First-principles data

At the r2SCAN+rVV10 on r2SCAN geometries level, one impact of a neutral 25 eV Ar atom on one-layer-thick 2D WS2 (incident along the normal, on a line that passes 1.08 Å from S at the top and 1.12 Å from W 1.6 Å below the top, slab at 0 K, at the moment of the greatest force on the projectile) (remark: not checked against measurements; one trajectory, not a mean) shows a potential energy V (zero for the slab at rest with the projectile far away) of 10.64 eV.
At the r2SCAN+rVV10 on r2SCAN geometries level, one impact of a neutral 50 eV Ar atom on β polymorph of Si3N4 with 6.0 OH and 6.0 NH per nm² on its (0001) facet (incident along the normal, on a line that passes 1.51 Å from H 1.1 Å above the top and 0.44 Å from H 0.5 Å above the top, slab at 0 K, at the moment of the greatest force on the projectile) (remark: not checked against measurements; one trajectory, not a mean) shows a potential energy V (zero for the slab at rest with the projectile far away) of 15.32 eV.
At the PBEsol on r2SCAN geometries level, one impact of a neutral 25 eV Xe atom on initially bare Si(100), with buckled dimers (p(2×2)), after adding 10.2 Cl per nm² (incident along the normal, aimed at a point 0.1 Å from the highest Si atom, on a line that passes 1.85 Å from Cl 1.0 Å above the top and 0.10 Å from Si at the top, slab at 0 K, at the moment of the greatest force on the projectile) (remark: not checked against measurements; one trajectory, not a mean) shows a potential energy V (zero for the slab at rest with the projectile far away) of 8.95 eV.
According to RPBE on r2SCAN geometries, one impact of a neutral 25 eV He atom on bare W(100) (incident along the normal, on a line that passes 1.21 Å from W at the top and 1.58 Å from W at the top, slab at 0 K, at the moment of the greatest force on the projectile) (remark: not checked against measurements; one trajectory, not a mean) has a potential energy V (zero for the slab at rest with the projectile far away) of 21.59 eV.
According to DFT (r2SCAN), one impact of a neutral 50 eV Ar atom on Mo(110)-(2×1)-O, 0.5 ML O in threefold hollow sites (incident along the normal, on a line that passes 0.97 Å from Mo 0.1 Å below the top and 1.70 Å from Mo at the top, slab at 0 K, at the moment of the greatest force on the projectile) (remark: not checked against measurements; one trajectory, not a mean) has a potential energy V (zero for the slab at rest with the projectile far away) of 24.35 eV.
At the r2SCAN+rVV10 on r2SCAN geometries level, one impact of a neutral 25 eV Ar atom on alpha-cristobalite SiO2 (101) (chlorine coverage: 4.9 atoms/nm²) (incident along the normal, on a line that passes 1.52 Å from Cl 1.5 Å above the top and 1.48 Å from Si 0.5 Å below the top, slab at 0 K, at the moment of the greatest force on the projectile) (remark: not checked against measurements; one trajectory, not a mean) shows a potential energy V (zero for the slab at rest with the projectile far away) of 6.89 eV.
At the PBEsol on r2SCAN geometries level, one impact of a neutral 50 eV Ar atom on bare Si0.5Ge0.5(100), with buckled dimers (p(2×2)) (incident at 75° from the normal, on a line that passes 1.37 Å from Ge 1.4 Å below the top and 1.78 Å from Si 0.9 Å below the top, slab at 0 K, at the moment of the greatest force on the projectile) (remark: not checked against measurements; one trajectory, not a mean) shows a potential energy V (zero for the slab at rest with the projectile far away) of 5.01 eV.
At the RPBE on r2SCAN geometries level, one impact of a neutral 35 eV Ar atom on adsorbate-free TiN(100) (incident along the normal, aimed at a point 0.1 Å from the middle of the widest gap between the top atoms, on a line that passes 1.40 Å from N at the top and 1.58 Å from N at the top, slab at 0 K, at the moment of the greatest force on the projectile) (remark: not checked against measurements; one trajectory, not a mean) shows a potential energy V (zero for the slab at rest with the projectile far away) of 17.42 eV.
According to r2SCAN+rVV10 on r2SCAN geometries, one impact of a neutral 25 eV Ar atom on hydroxylated monoclinic HfO2(-111), 2.3 terminal and 2.3 bridging OH groups per square nanometre (incident along the normal, aimed at a point 0.1 Å from the highest Hf atom, on a line that passes 1.78 Å from O 0.7 Å below the top and 0.10 Å from Hf 1.7 Å below the top, slab at 0 K, at the moment of the greatest force on the projectile) (remark: not checked against measurements; one trajectory, not a mean) has a potential energy V (zero for the slab at rest with the projectile far away) of 20.16 eV.
At the DFT (r2SCAN) level, one impact of a neutral 25 eV F atom on clean Cu(111) (incident along the normal, on a line that passes 0.71 Å from Cu at the top and 1.90 Å from Cu at the top, slab at 0 K, at the moment of the greatest force on the projectile) (remark: not checked against measurements; one trajectory, not a mean) shows a potential energy V (zero for the slab at rest with the projectile far away) of 11.19 eV.